Formula  Case  Functional  Remark  Gibbs free energy of reaction at 700 K and 1 bar [kJ/mol]
gas-phase reaction Mo(Me-amd)3 + H2 → MoH(Me-amd)2 + HMe-amd  Me-amd: N,N'-dimethylacetamidinato  ωB97M-V//PBE0-D3(BJ)  not checked against measurements  75